Within SOGGA, Ni2Ru2CoRh in No. 8 (remark: doubtful: it includes the strain energy of another functional's geometry) is found to have a mixing energy relative to RhCo3Ni2 and RhRu3Ni2 in the Amm2 structure of 33.41 meV atom⁻¹.

Within SOGGA, Ni4Ru5CoRh2 in No. 8 (remark: doubtful: it includes the strain energy of another functional's geometry) is found to have a mixing energy relative to RhCo3Ni2 and RhRu3Ni2 in the Amm2 structure of 20.48 meV atom⁻¹.